According to revPBE, orthorhombic NaLiCu2Hf4Se10 [Amm2] (remark: doubtful: it includes the strain energy of another functional's geometry) has a ΔHf of -1.11 eV/atom.